{"formula": "reduced-density amorphous InGaZnO4 (ρ = 5.24 g cm⁻³)", "case": "In atom (bonded to 6 O at 2.10 to 2.26 Å), non-defective cell, melt-quench realization 3", "xc": "r²SCAN", "remark": "such values missed their lab check, which had only other elements; a learned potential made the glass; the sign means little, as η is near 1", "¹¹⁵In quadrupolar coupling constant C_Q [MHz]": -151, "electric-field-gradient (EFG) asymmetry η": 0.90}
{"formula": "ferroelectric Pca2_1 Hf0.5Zr0.5O2(001) film sandwiched between W(110) electrodes under short-circuit conditions", "case": "abrupt single-domain model, ordered alloy of 8 cation layers, bcc W coherently strained to the film, cubic fluorite as the polarization reference, full Y substitution of the terminal cations and 1/2 O vacancies per terminal cation at the top interface, polarized upward", "xc": "PBEsol on r2SCAN+rVV10 geometries", "remark": "not checked against measurements", "Φ_n(top interface) − Φ_n(stoichiometric top interface) [eV]": -0.77}
{"formula": "diamond-cubic Ge", "case": "O at a substitutional site (O_Ge), defect charge -1, 1 unpaired spin, O shifted off its lattice site, akin to an interstitial-vacancy complex, no phonon scattering by electrons or holes, 1E20 defects/cc", "xc": "HSE06 (partly with r2SCAN force constants) + T-matrix and Boltzmann transport", "remark": "the same calculation in r2SCAN missed its lab check on dopants that give free carriers; leaves out scattering by the defect's spin or reorientation; from a small supercell, whose images affect the defect strongly; rough, as an atom is too loosely held to be harmonic", "lattice thermal conductivity at room temperature with defect scattering from the mass difference only [W/mK]": 57.7, "lattice thermal conductivity κ_L at room temperature including only the force-constant perturbation of the defect [W/mK]": 24.3}
{"formula": "the gas-phase dissociative electron attachment e⁻ + Rh(PF3) → Rh⁻ + PF3", "xc": "ωB97M-V//ωB97X-D3(BJ)", "remark": "not checked against measurements; an atom's spin-orbit lowering may be too small", "thermodynamic threshold (T = 0 K) [eV]": 1.26}
{"formula": "amorphous Ga-Zn-O with Ga:Zn = 5:1", "case": "O atom (bonded to 2 Ga and 1 Zn; 3.12 Å from the defect) at interstitial H (charge -1; as H on metal; nearest metals Zn at 1.7 Å, Ga at 1.7 Å, Zn at 3.1 Å, Ga at 3.2 Å and Zn at 3.2 Å)", "xc": "r²SCAN", "remark": "not checked against measurements; a learned potential made the glass; usually not the lowest form at this charge; includes a lasting rearrangement of the glass; without the cell's charged background, about 0.2 eV higher per unit of positive charge; with the core hole its sign may differ", "initial-state ΔBE(O 1s) vs. the O mean in the defect-free film [eV]": 0.07, "O 1s binding energy shift in the initial-state approximation, relative to the same atom without the defect [eV]": 0.05}
{"formula": "Si(110), with one H on each top Si atom", "case": "reaction Si-H* + MoO2Cl2 → Si-MoO2Cl* + HCl (ligand exchange on a hydrogen-ended surface), 1.25 nm² cell", "xc": "RPBE//r2SCAN+rVV10", "remark": "not checked against measurements", "pre-reaction adsorption energy, negative when bound [eV]": 0.21, "reaction energy from separated reactants to separated products [eV]": 1.21, "E(adsorbed products) − E(separated reactants), before desorption [eV]": 1.26, "energy required to desorb the gaseous product [eV]": -0.05}
{"formula": "wurtzite ZnO", "sg": "P63mc", "case": "interstitial Pd", "xc": "r2SCAN with HSE06 band edges", "remark": "a lower state may be missing; less sure for a partly filled d or f shell; the host's gap may be too narrow", "transition level ε(1+/2+) measured from the VBM [eV]": 0.95, "transition level ε(1+/2+) measured down from the CBM [eV]": 1.60, "transition level ε(0/1+) measured from the VBM [eV]": 1.64, "transition level ε(0/1+) measured down from the CBM [eV]": 0.91}
{"formula": "a-HfO2/a-In3GaZn2O8 interface with a nearby oxygen vacancy", "case": "2.0 Å into the a-HfO2 from interface 1", "xc": "HSE", "remark": "one site in one model; one charge is only metastable; a lower structure may be missing; this method missed its lab check", "Fermi level above the amorphous In3GaZn2O8 VBM at which charge states +2 and 0 have equal formation energy [eV]": 3.57}
{"formula": "lanthanum- and germanium-doped Pca2_1 Hf0.5Zr0.5O2 with the two dopants on 12.5% and 6.25% of the cation sites respectively and 3.12% of the O sites vacant for charge compensation", "case": "zero external stress, single Hf13Zr13La4Ge2O62 SQS cell, concerted ferroelectric switching by O migration across the cation layers via Pbcm", "xc": "HSE06 on r2SCAN+rVV10 geometries", "remark": "includes an atom's hop to another site", "computed electronic band gap (at the transition state) [eV]": 4.49}
{"formula": "aqueous [Fe(C2O4)2(H2O)2]⁻", "case": "octahedral, sextet, ligand bound by 4 carboxyl O; ligand, in any protonation state: oxalate", "xc": "B3LYP-D4/C-PCM with no outer waters", "bond distance from iron to the nearest carboxyl oxygen of the ligand [Å]": 1.991, "greatest interatomic distance between iron and a carboxyl oxygen bonded to it [Å]": 2.009, "shortest bond distance between iron and an aqua ligand [Å]": 2.115, "max. iron–water bond length r(Fe–O_w) [Å]": 2.131}
{"formula": "gas-phase dissociation PH(OMe)⁺ → P(OMe)⁺ + H", "xc": "ωB97M-V//ωB97X-D3(BJ)", "remark": "not checked against measurements", "E_diss at 0 K [eV]": 3.18}
{"formula": "reaction Co(EtCp)2(g) → Co(s) + 19/2 C(s) + 9/2 CH4(g)", "xc": "r2SCAN+rVV10//rev-vdW-DF2", "remark": "this method missed its lab check, putting depositions too far uphill", "ΔE_elec of reaction [eV]": -5.29, "Gibbs free energy change at 200 °C for gaseous reactants and products each at 1 bar [eV]": -7.42, "Gibbs free energy change at 300 °C for gaseous reactants and products each at 1 bar [eV]": -7.81, "Gibbs free energy change at 400 °C for gaseous reactants and products each at 1 bar [eV]": -8.19}
{"formula": "polar orthorhombic (Pca21) HfO2 with Ce on 12.5% of the cation sites", "case": "(001) film at 0% biaxial strain, one quasi-random Hf28Ce4O64 cell", "xc": "r2SCAN+rVV10", "cell volume normalised by the number of cation sites [Å³]": 34.14, "mean polar displacement of the anions from their fluorite sites [Å]": 0.267, "half the trace of the in-plane stress tensor (tensile positive) [GPa]": 0.0}
{"formula": "rutile TiO2 with 2 Dy for Ti and 1 O vacancy in 16 formula units", "case": "lowest arrangement found, stress-free, space group P1, the ideal rutile cell's axes a ≤ b", "xc": "GGA-PBEsol", "remark": "the same calculation in r2SCAN+rVV10 missed its lab check; the rutile cell is partly reconstructed; the rutile cell can't hold a distortion that may lower it; the cell is polar, so this may be a frozen ferroelectric's response; undoped rutile TiO2 comes out much too soft", "soft phonon frequency for polarization along a [cm-1]": 59, "soft-mode frequency along the b axis [cm-1]": 69, "soft phonon frequency for polarization along c [cm-1]": 59, "relative contribution of the soft mode to the lattice dielectric constant along a": 0.11, "ratio of the soft-mode dielectric strength to the ionic permittivity along b": 0.11, "soft-mode fraction of the ionic dielectric tensor component ε_ion,cc": 0.29}
{"formula": "the gas-phase reaction CH2ICHO → CH2CO + HI", "xc": "PBE0-D3(BJ)//ωB97M-V", "remark": "the same calculation in ωB97M-V missed its lab check on main-group barriers", "ΔH‡_298 (single step) [kJ mol⁻¹]": 196.4}
{"formula": "gaseous LaCl2(SMe)", "case": "name: dichloro(methanethiolato)lanthanum", "xc": "binary-encounter-Bethe (BEB) theory on Hartree-Fock orbitals with an ωB97M-V threshold", "remark": "not checked against measurements; Hartree-Fock's electronic state may differ from DFT's", "total EI cross section (10 eV) [Å²]": 0.175, "total EI cross section (12 eV) [Å²]": 0.919, "total EI cross section (15 eV) [Å²]": 3.59, "total EI cross section (20 eV) [Å²]": 7.88, "total EI cross section (30 eV) [Å²]": 13.1, "total EI cross section (50 eV) [Å²]": 17.2}